With vdW-DF-cx, we obtain for Nb3 Pt5 Ta1 [#44] (remark: doubtful: it includes the strain energy of another functional's geometry) an energy of mixing from Ta4Pt5 and Nb4Pt5 in the I4/mmm structure of -1.232 meV/atom.
Calculations on Nb1 Pt5 Ta3 [#44] with vdW-DF-cx (remark: doubtful: it includes the strain energy of another functional's geometry) yield an energy of mixing from Ta4Pt5 and Nb4Pt5 in the I4/mmm structure of -1.327 meV/atom.